DFT results

| compound | space group | system | method | remark | result |
|---|---|---|---|---|---|
| IrNb | Cmmm | - | optB86b-vdW | doubtful: it includes the strain energy of another functional's geometry | ΔH$_f$ -0.52 eV atom⁻¹ |
| Al$_3$GaNb$_2$ | R$\bar{3}$m | - | WC | - | V/N 15.6 Å³ per atom |
| CdRb$_2$O$_2$ | I4/mmm | - | DFT-PBEsol | - | static dielectric constant κ 7.2 |
| AgCuScAlS4 | I-4 | - | hybrid DFT (HSE06) | - | theoretical bandgap energy 2.76 eV |
| AlPd$_3$ | I4/mcm | - | hybrid DFT (HSE06) | - | K$_0$ 167 GPa |
| ZnMg$_2$BN$_3$ | P6$_3$/mmc | - | DFT (LDA) | - | V/N 11.8 Å³ per atom |
| Ti$_2$HfSiC$_4$ | P3m1 | (0001) in-plane biaxial strain of -0.8% | DFT-PBEsol | - | lowest q = 0 optical phonon frequency ν$_{opt}$ (minus sign if imaginary) 67.20 cm-1 |
| Ca$_2$C$_3$ | Pnnm | - | MACE-MPA-0+D3(BJ) (machine-learned potential) | - | V/N 16.3 Å³ per atom |